Simulation summary

compound & symmetry & system & functional & remark & result \\
\hline
gas-phase ligand exchange between Ta(CH3O)2(CH3)3 and Al(CH3)3 to form Ta(CH3O)(CH3)4 and Al(CH3O)(CH3)2 & - & - & transition-state theory with Eckart tunneling on r²SCAN-D4//ωB97X-D3(BJ) & not checked against measurements & log10 of the high-pressure-limit rate constant (cm³ molecule⁻¹ s⁻¹) at 100 °C -18.5; log10 of the high-pressure-limit rate constant (cm³ molecule⁻¹ s⁻¹) at 200 °C -17.6; log10 of the high-pressure-limit rate constant (cm³ molecule⁻¹ s⁻¹) at 300 °C -17.0; log10 of the high-pressure-limit rate constant (cm³ molecule⁻¹ s⁻¹) at 400 °C -16.5 \\
β-gallium oxide & C2/m & Be–F defect pair (Be_Ga–F_O), charge +1, spin 1/2, on the Ga site with 4 O at a mean 1.84 Å and the O site with 3 Ga at a mean 1.91 Å, about C1 symmetry, nucleus: Ga with 4 O at 1.83 to 1.87 Å, 3.25 Å from the atom with the most spin & HSE06 & the isotropic part lacks core polarization & isotropic hf interaction constant a of ⁶⁹Ga -24.5 MHz; anisotropic part (A∥ − a_iso)/2 of the ⁶⁹Ga hyperfine interaction 0.53 MHz \\
zinc blende AlN with Sr on 8.33% of the cation sites and Si on 8.33% of the cation sites & - & stress-free, one quasi-random Al40Sr4Si4N48 cell & PBEsol & not checked against measurements & total energy relative to the wurtzite structure 25.7 meV per formula unit \\
gas-phase abstraction reaction of WF6 with GeH3 to give WF5 and GeH3F & - & - & ωB97M-V//ωB97X-D3(BJ) & this method missed its lab check on activation energies; strong spin-orbit coupling is left out & enthalpy of activation at 298 K (doublet pathway, from separated reactants) 13.2 kJ/mol \\
gas-phase dissociative electron attachment e⁻ + Co(acac)(CO) → Co(CO)⁻ + acac & - & acac: acetylacetonato & r²SCAN-D4//ωB97X-D3(BJ) & not checked against measurements & thermochemical threshold E_th(0 K) 3.60 eV \\
the reaction Hacac* → acac* + H* on Co/Si-terminated CoSi2(110) & - & Hacac: acetylacetone (enol), acac: acetylacetonate & optB88-vdW//rev-vdW-DF2 & the same calculation in rev-vdW-DF2 missed its lab check & barrier height from the adsorbed reactant to the transition state 0.63 eV; E_a,app (from the gas-phase reactant) -1.00 eV \\
amorphous In-Ga-Zn oxide (In:Ga:Zn = 2:1:3) & - & Zn atom (bonded to 4 O and 1 H; to 5 O without the defect; 2.17 Å from the defect) at interstitial H (charge -1; as H on metal; nearest metals Zn at 1.9 Å, In at 1.9 Å, Zn at 2.1 Å, Zn at 2.2 Å and In at 3.4 Å) & r2SCAN & such values missed their lab check; a learned potential made the glass; usually not the lowest form at this charge; includes a lasting rearrangement of the glass & ⁶⁷Zn NQCC (C_Q) -18.0 MHz; electric-field-gradient (EFG) asymmetry η 0.63 \\
pristine (110) facet of GaP & - & reaction As(CH3)3(g) → As(CH3)2* + CH3* (dissociative adsorption; As(CH3)2 goes to the P atom and CH3 to the Ga atom) at two bonded surface atoms (bare Ga and bare P), 1.25 nm² cell & r²SCAN+rVV10 & charges from the smooth valence density & effective Bader charge at the TS geometry of the P atom taking part in the reaction -0.82 e; effective Bader charge at the TS geometry of the Ga atom taking part in the reaction 0.96 e; effective Bader charge at the TS geometry of the As atom taking part in the reaction 0.90 e; effective Bader charge at the TS geometry of the C atom taking part in the reaction -0.41 e \\